Simulation summary

NbZr5BC4 (space group C2/m, no. 12)
functional: r2SCAN
average distance between C and its 6 nearest neighbours: 2.326 angstrom
average distance between B and its 6 nearest neighbours: 2.376 angstrom

Rh6Mg5Si (space group Cmmm, no. 65)
functional: SevenNet-0 (machine-learned potential)
formation enthalpy: -0.6 eV per atom